Simulation summary

crystal; space group; method; remark; result
Te2Se; P63mc; an independent-particle absorption spectrum (r²SCAN, shifted to G0W0's gap); by direct transitions alone, 0.07 eV above the indirect gap; photon energy at which absorption reaches 1 per μm 0.79 eV
PbCu₂SiS₄(101̄0); #154; DFT (r2SCAN); -; surface energy 0.36 J/m2